Computed values

| Crystal | Space group | Functional | Remark | Formation energy [eV/atom] |
|---|---|---|---|---|
| Mo1 Ni2 | No. 191 | TPSS | doubtful: it includes the strain energy of another functional's geometry | -0.05 |